## Rb4HI3 (space group Pm-3m, no. 221)
DFT-PBEsol results
bulk elastic modulus: 11 GPa